{"compound": "monoclinic Lu6N3S2O", "space_group": "No. 12", "method": "hybrid DFT (HSE06)", "atomic volume [Å3/atom]": 15.3}
{"compound": "hexagonal SnGeN2", "space_group": "No. 194", "method": "DFT (r2SCAN)", "atomic volume [Å3/atom]": 13.5}
{"compound": "orthorhombic Zn4Se3Te", "space_group": "No. 25", "method": "DFT (PBEsol)", "atomic volume [Å3/atom]": 23.7}
{"compound": "Mg3MoW2Rh6", "space_group": "Cmmm", "method": "hybrid DFT (HSE06)", "atomic volume [Å3/atom]": 14.6}